DFT results

Task: estimate the r²SCAN result for MgScSbO<sub>5</sub> (#2).
Answer: calculated band gap 4.05 eV

Q: What does r2SCAN+rVV10 give for MnCu4C2S2 (P-42m)?
A: The calculated band gap is 0.00 eV.

Q: What does HSE give for Li<sub>5</sub>Mn<sub>2</sub>P<sub>3</sub>O<sub>6</sub> (#3)?
A: The calculated band gap is 1.32 eV.

Task: estimate the r²SCAN result for Ba<sub>3</sub>P<sub>4</sub> (#43).
Answer: calculated band gap 0.69 eV

Q: What does HSE give for CsTlI2Br2 (Pnna)?
A: The calculated band gap is 2.71 eV.

Q: What does r2SCAN+rVV10 give for In<sub>2</sub>MoO<sub>6</sub> (#60)?
A: The calculated band gap is 2.31 eV.

Task: estimate the r2SCAN+U result for Li<sub>12</sub>FeCr<sub>3</sub>Ti<sub>4</sub>O<sub>20</sub> (#6).
Answer: calculated band gap 1.63 eV

Q: What does GW (G₀W₀@r2SCAN) give for HgZnO<sub>2</sub> (#166)?
A: The calculated band gap is 2.27 eV.

Task: estimate the r²SCAN result for ScRhZnAl (#216).
Answer: calculated band gap 0.00 eV

Task: estimate the r²SCAN result for YTiN<sub>2</sub> (#62).
Answer: calculated band gap 0.00 eV

Task: estimate the r²SCAN result for GaSi<sub>3</sub> (#12).
Answer: calculated band gap 0.00 eV

Task: estimate the r²SCAN result for ZrMo<sub>2</sub>N<sub>4</sub> (#36).
Answer: calculated band gap 0.00 eV